First-principles data

| Compound | Theory | ΔH(298 K) of reaction [eV] |
|---|---|---|
| reaction MoCp(CO)2(NO)(g) + 5 H2O2(g) → Mo(s) + 6 CO2(g) + CO(g) + 15/2 H2(g) + 1/2 N2(g) | CCSD(T) with measured sublimation enthalpies | -16.23 |